Calculated properties

At the MACE-MPA-0 (machine-learned potential) level, Ir2B3 in P6_3/mmc, #194 (on the lattice of Co2B3) (remark: doubtful: it relaxed to a cell whose proportions differ from the given one's by over 8%) shows an elastic stiffness c44 of 333.7 GPa, a VRH Poisson's ratio of 0.326, a longitudinal sound speed in the polycrystalline material of 8.231 km s⁻¹, a S-wave velocity of the polycrystalline material of 4.186 km s⁻¹ and a Debye temperature from elastic constants of 701.0 K.

According to PET-OMat-S (machine-learned potential), Pd5CuSn4 in P4/mmm, #123 has an elastic stiffness c44 of 5.34 GPa, a VRH Poisson's ratio of 0.462, a longitudinal sound speed in the polycrystalline material of 3.399 km s⁻¹, a S-wave velocity of the polycrystalline material of 0.903 km s⁻¹ and a Debye temperature from elastic constants of 117.3 K.

At the PET-OMat-S (machine-learned potential) level, V2Ni3Zn in P4/mmm shows an elastic stiffness c44 of 108.6 GPa, a Γ-point frequency of the computational cell's topmost phonon branch of 292.1 1/cm, a VRH Poisson's ratio of 0.304, a longitudinal sound speed in the polycrystalline material of 5.889 km s⁻¹, a S-wave velocity of the polycrystalline material of 3.123 km s⁻¹ and a Debye temperature from elastic constants of 454.9 K.

At the MACE-MPA-0 (machine-learned potential) level, Ca2IrZnO6 in R3 shows an elastic stiffness c44 of 28.70 GPa, a VRH Poisson's ratio of 0.357, a longitudinal sound speed in the polycrystalline material of 5.004 km s⁻¹, a S-wave velocity of the polycrystalline material of 2.361 km s⁻¹ and a Debye temperature from elastic constants of 343.0 K.

According to PET-OMAD-S (machine-learned potential), AgAlGeSe4 in I-4, #82 has an elastic stiffness c44 of 27.21 GPa, a VRH Poisson's ratio of 0.264, a longitudinal sound speed in the polycrystalline material of 3.485 km s⁻¹, a S-wave velocity of the polycrystalline material of 1.975 km s⁻¹ and a Debye temperature from elastic constants of 225.6 K.

At the SevenNet-0 (machine-learned potential) level, Mg2WMoN4 in P-6m2 shows an elastic stiffness c44 of 52.19 GPa, a VRH Poisson's ratio of 0.372, a longitudinal sound speed in the polycrystalline material of 6.746 km s⁻¹, a S-wave velocity of the polycrystalline material of 3.042 km s⁻¹ and a Debye temperature from elastic constants of 476.1 K.

According to MACE-MPA-0 (machine-learned potential), HfZr7C4N in R3m, #160 has an elastic stiffness c44 of 80.63 GPa, a VRH Poisson's ratio of 0.253, a longitudinal sound speed in the polycrystalline material of 6.250 km s⁻¹, a S-wave velocity of the polycrystalline material of 3.592 km s⁻¹ and a Debye temperature from elastic constants of 474.8 K.

According to EAM (force field), TaTi3 in I4/mmm, #139 has an elastic stiffness c44 of 63.82 GPa and a VRH Poisson's ratio of 0.412.

According to PET-OMat-S+D3(BJ) (machine-learned potential), CsAgC2 in P42/mmc has an elastic stiffness c44 of 0.49 GPa and a VRH Poisson's ratio of 0.306.

According to PET-OMAD-S (machine-learned potential), ScAuHg in P4/mmm has an elastic stiffness c44 of 41.94 GPa and a VRH Poisson's ratio of 0.357.

At the PET-OMat-S (machine-learned potential) level, ordered Mg0.25Hg0.75S0.25Se0.75 in P3m1, #156 shows an elastic stiffness c44 of 13.13 GPa, a VRH Poisson's ratio of 0.347, a longitudinal sound speed in the polycrystalline material of 3.144 km s⁻¹, a S-wave velocity of the polycrystalline material of 1.520 km s⁻¹ and a Debye temperature from elastic constants of 165.8 K.

According to SevenNet-0 (machine-learned potential), NbNi2Cu3Al2 in P3m1, #156 has an elastic stiffness c44 of 26.69 GPa, a VRH Poisson's ratio of 0.424, a longitudinal sound speed in the polycrystalline material of 5.079 km s⁻¹, a S-wave velocity of the polycrystalline material of 1.842 km s⁻¹ and a Debye temperature from elastic constants of 261.7 K.

According to SevenNet-l3i5 (machine-learned potential), IrRu8 in I4/mmm has an elastic stiffness c44 of 139.7 GPa, a VRH Poisson's ratio of 0.362, a longitudinal sound speed in the polycrystalline material of 5.911 km s⁻¹, a S-wave velocity of the polycrystalline material of 2.751 km s⁻¹ and a Debye temperature from elastic constants of 382.5 K.

At the PET-OMat-S (machine-learned potential) level, WRh2Al3 in P4/mmm, #123 shows an elastic stiffness c44 of 114.8 GPa, a VRH Poisson's ratio of 0.319, a longitudinal sound speed in the polycrystalline material of 5.639 km s⁻¹, a S-wave velocity of the polycrystalline material of 2.907 km s⁻¹ and a Debye temperature from elastic constants of 400.7 K.

At the PET-OMat-S (machine-learned potential) level, GdRhP in I4_1md, #109 shows an elastic stiffness c44 of 42.14 GPa, a VRH Poisson's ratio of 0.356, a longitudinal sound speed in the polycrystalline material of 4.487 km s⁻¹, a S-wave velocity of the polycrystalline material of 2.122 km s⁻¹ and a Debye temperature from elastic constants of 265.6 K.

According to GGA-PBEsol, MgAu2In in Fm-3m has an elastic stiffness c44 of 43.27 GPa and a VRH Poisson's ratio of 0.414.

According to PET-OMAD-S (machine-learned potential), Pb2Cd3SnSe6 in P3m1, #156 has an elastic stiffness c44 of 30.73 GPa, a VRH Poisson's ratio of 0.319, a longitudinal sound speed in the polycrystalline material of 3.435 km s⁻¹, a S-wave velocity of the polycrystalline material of 1.770 km s⁻¹ and a Debye temperature from elastic constants of 202.1 K.

At the PET-OMat-S (machine-learned potential) level, Ta2CrOs in P4/mmm shows an elastic stiffness c44 of 95.58 GPa, a VRH Poisson's ratio of 0.307, a longitudinal sound speed in the polycrystalline material of 4.944 km s⁻¹, a S-wave velocity of the polycrystalline material of 2.608 km s⁻¹ and a Debye temperature from elastic constants of 347.9 K.

At the GGA-PBEsol level, CsGeSbCl6 in P312, #149 (on the lattice of CsGeSbBr6) (remark: doubtful: it relaxed to a cell whose proportions differ from the given one's by over 8%) shows an elastic stiffness c44 of 3.24 GPa, a VRH Poisson's ratio of 0.302, a longitudinal sound speed in the polycrystalline material of 2.089 km s⁻¹, a S-wave velocity of the polycrystalline material of 1.113 km s⁻¹ and a Debye temperature from elastic constants of 109.5 K.

At the SevenNet-l3i5 (machine-learned potential) level, MgZrNi in P-62m, #189 (remark: doubtful: it relaxed to a cell whose proportions differ from the given one's by over 8%) shows an elastic stiffness c44 of 47.08 GPa, a VRH Poisson's ratio of 0.410, a longitudinal sound speed in the polycrystalline material of 4.962 km s⁻¹, a S-wave velocity of the polycrystalline material of 1.938 km s⁻¹ and a Debye temperature from elastic constants of 253.1 K.

According to PET-OMAD-S+D3(BJ) (machine-learned potential), Al3PAsSb in P3m1, #156 has an elastic stiffness c44 of 29.51 GPa, a VRH Poisson's ratio of 0.299, a Vickers hardness (empirical model) of 4.856 GPa, a longitudinal sound speed in the polycrystalline material of 5.519 km s⁻¹, a S-wave velocity of the polycrystalline material of 2.958 km s⁻¹ and a Debye temperature from elastic constants of 344.6 K.

According to HSE, TiNb2Pt4Al in R-3m, #166 (remark: doubtful: the cell is unstable against strain in DFT) has an elastic stiffness c44 of 28.67 GPa, a VRH Poisson's ratio of 0.411, a longitudinal sound speed in the polycrystalline material of 4.354 km s⁻¹, a S-wave velocity of the polycrystalline material of 1.689 km s⁻¹ and a Debye temperature from elastic constants of 226.6 K.

According to PET-MAD-S 1.6 (machine-learned potential), Li4CuBr5 in R3m has an elastic stiffness c44 of 5.91 GPa, a VRH Poisson's ratio of 0.364, a longitudinal sound speed in the polycrystalline material of 3.235 km s⁻¹, a S-wave velocity of the polycrystalline material of 1.496 km s⁻¹ and a Debye temperature from elastic constants of 173.4 K.

At the GFN1-xTB (tight binding) level, ordered Si0.5Sn0.5 in P6_3mc, #186 shows an elastic stiffness c44 of 18.81 GPa, a VRH Poisson's ratio of 0.356, a Vickers hardness (empirical model) of 3.054 GPa, a longitudinal sound speed in the polycrystalline material of 4.523 km s⁻¹, a S-wave velocity of the polycrystalline material of 2.136 km s⁻¹ and a Debye temperature from elastic constants of 237.1 K.